When the reaction HF* + O* → OH* + F* on Al/Cu-terminated η2-CuAl(001) (axes b < c < a) is calculated with rev-vdW-DF2 (remark: this method missed its lab check), the ΔE‡ from the separately adsorbed reactants is 0.08 eV.
We ran r2SCAN ΔSCF on r2SCAN+rVV10 geometries on a Cl atom (bonded to Hf, and to 2 Hf of the surface) of intact adsorbed HfCl4 on bare monoclinic HfO2(001) (coverage 0.95 per nm²) (remark: its lab check passed, but had no case like this; the surface is metastable, as it has a lower form; partly dissociated, with a bond stretched by over 18%; a bond of the surface opens) and found that its Cl 2p3/2 BE (vs. E_vac of the adsorbate-free surface, one-point calibration to experiment) is 205.02 eV.
When an ordered monolayer of the alcohol C4H10O (R-OH → RO* + H*, R = butyl, H* on a surface anion) on clean rutile SnO2(110) is calculated with rev-vdW-DF2 (remark: not checked against measurements; sensitive to the slab's thickness; a small difference, which magnifies errors), the reaction energy per additional molecule as coverage goes from 2.33 to 3.11 nm⁻² (negative if favourable) is -1.6 eV.
We ran PBEsol on r2SCAN+rVV10 geometries on the W/o-Hf0.5Zr0.5O2/W stack in short circuit ((001)-oriented Pca2_1 film, (110)-oriented metal) (8 cation planes thick, ordered alloy, bcc W strained to fit the film, abrupt single-domain model, polarization counted from cubic fluorite, with Mo in place of all the outermost cations and 1 O added for each outermost cation at its top interface, at the bottom electrode) (remark: the same calculation in r2SCAN+rVV10 missed its lab check; sensitive to spin; includes any change in the interface's bonding) and found that its change in electron Schottky barrier height on polarization reversal (P away from minus toward the electrode) is -0.43 eV.
We ran ωB97X-D3(BJ) on the gas-phase ligand exchange RuH2Cl2 + SiH4 → RuH3Cl + SiH3Cl (remark: a species has a lower, rearranged form; a species is a high-lying singlet, not what would really form) and found that its reaction entropy ΔSr (298 K, 1 bar) is 8.7 J/(mol K) and its reaction zero-point energy change ΔE_ZPE is 3.4 kJ mol⁻¹.
We ran HSE06 on r2SCAN geometries on a Ga atom (bonded to 4 O; 3.21 Å from the defect) at interstitial H (charge -1; as a hydroxyl; nearest metals Ga at 2.7 Å, Ga at 2.7 Å, In at 2.8 Å, In at 2.8 Å and Ga at 3.2 Å) in amorphous In-Ga-O with In:Ga = 3:1 (remark: such values missed their lab check; a learned potential made the glass; metals trap two of the electrons, and in HSE06 such forms are almost never as stable as charge +1; includes a lasting rearrangement of the glass; the sign means little, as η is near 1) and found that its nuclear quadrupole coupling constant C_Q of ⁷¹Ga is 14.5 MHz.
We ran LAK on r2SCAN geometries on an O atom (bonded to 3 In; to 4 In without the defect; 3.04 Å from the defect) at interstitial H (charge -1; as a hydroxyl; nearest metals In at 2.6 Å, In at 2.7 Å, In at 2.7 Å, In at 2.7 Å and In at 2.9 Å) in amorphous In2O3 (remark: such values missed their lab check; a learned potential made the glass; it may ionize in a larger cell; metals trap two of the electrons, and in HSE06 such forms are almost never as stable as charge +1) and found that its ¹⁷O C_Q is 4.54 MHz.
When an O atom (bonded to 2 In and 1 Ga; 3.14 Å from the defect) at interstitial H (charge -1; as a hydroxyl; nearest metals Ga at 2.6 Å, In at 2.7 Å, In at 2.8 Å, In at 3.0 Å and In at 3.4 Å) in non-crystalline In–Ga–Zn oxide with [In]:[Ga]:[Zn] = 3:2:1 is calculated with DFT (r2SCAN) (remark: such values missed their lab check; a learned potential made the glass; it may ionize in a larger cell; metals trap two of the electrons, and in HSE06 such forms are almost never as stable as charge +1), the ¹⁷O C_Q is 6.06 MHz and the quadrupole asymmetry parameter η is 0.44.
We ran r2SCAN on r2SCAN+rVV10 geometries on a surface Si atom (bonded to 3 Si, and to N of the adsorbate; 1.4 Å below the adsorbate-free surface's top heavy atom) beside reacted ZrCp(NMe2)3 (split into C9H17FN2Zr (with F from the slab, on F) and C2H6N (on Si)) on (2×1)-reconstructed Si(100) surface with each dimer atom capped by one F (coverage 0.85 per nm²) (remark: other products may be lower; less sure, as electrons probably drifted into a level that the hole pulls down) and found that its Q_Bader of Si (final state, incl. core-hole charge) is -0.20 e.
We ran DFT (r2SCAN) on CdSe (space group P63mc) (wurtzite structure, in shear on (10-10) along [-12-10], other stresses relaxed) and found that its strain normal to the shear plane at 1.4% shear strain is 0.0 %, its strain normal to the shear plane at 3.5% shear strain is 0.1 %, its strain normal to the shear plane at 7% shear strain is 0.4 %, its strain normal to the shear plane at 10.5% shear strain is 0.8 %, its strain normal to the shear plane at 14% shear strain is 1.4 % and its strain normal to the shear plane at 17.5% shear strain is 1.9 %.
We ran HSE06 ΔSCF on r2SCAN geometries on an In atom (with a share of the trapped electrons; neighbours O at 2.16, 2.21 and 2.33 Å; H at 1.91 Å; nearest metal Ga at 2.55 Å; 1.74 Å from the defect) at an O vacancy holding one H (charge -1; as H on metal; the missing O was bonded to 2 In, 1 Ga and 1 Zn; nearest metals In at 1.7 Å, Zn at 2.2 Å, Ga at 2.3 Å, In at 3.1 Å and Ga at 3.4 Å) in non-crystalline In–Ga–Zn oxide with [In]:[Ga]:[Zn] = 2:3:1 (remark: not checked against measurements; a learned potential made the glass; it may ionize in a larger cell; metals trap two of the electrons, and in HSE06 such forms are almost never as stable as charge +1; without the cell's charged background, about 0.2 eV higher per unit of positive charge) and found that its XPS chemical shift ΔEb of the In 3d level relative to its mean in the defect-free film is -0.45 eV.
We ran DFT (r2SCAN) on InAs (space group F-43m) (in uniaxial strain normal to (111), lateral lattice held) and found that its deformation energy ΔE at 18% strain in tension is 219.6 meV atom⁻¹.
When an α-In2Se3-type monolayer of In2SeTe2 (Se-In-Te-In-Te from the bottom) (the polar form is the one with its fourfold metal below, in a form with the polarity reversed, on its own relaxed lattice) is calculated with DFT (LDA) (remark: not checked against measurements; rough, as the gap is nearly or fully closed; the gap closes away from the polar form, so it's sensitive to the k-mesh), the energy difference ΔE with respect to the polar phase is 18.65 meV per 5-atom cell.
We ran r2SCAN on r2SCAN+rVV10 geometries on the reaction Si-O + NH3 → Si-NH2 + H-O of one molecule with one Si-O bond in amorphous phase of TiSi2O6 (mean over 3 typical bonds) (remark: barely checked against measurements; a learned potential made the glass; probably about 0.2 eV too low, to judge by coupled cluster on molecules; the search is unsure in glasses with a metal; at some sites the attacked bond doesn't fully break; at some sites it includes a lasting rearrangement of the glass) and found that its energy of the transition state with respect to the separated reactants (free molecule and glass) is 2.02 eV.
When Y-site Fe in cubic yttrium oxide (space group No. 206) (on the Y site with 6 O neighbours at a mean 2.28 Å, net spin 4 μB at charge -1 and 3 μB at charge -2, in a metastable form at charge -1) is calculated with r2SCAN + one-dimensional multiphonon theory with HSE06 coupling (remark: a real capture probably passes through an excited state; such values missed their lab check badly, and real capture can be far faster), the electron capture cross section by direct multiphonon emission at 300 K for the defect in charge state -1 is 2.3e-19 cm².
We ran optB88-vdW//rev-vdW-DF2 on SiF2N(CH3)2 adsorbate on the Si-terminated (021) surface of ZrSi2 (axis setting c < a < b) (remark: the same calculation in rev-vdW-DF2 missed its lab check) and found that its formation energy referenced to gas-phase CH4, NH3, SiH4, HF and H2 is -2.49 eV.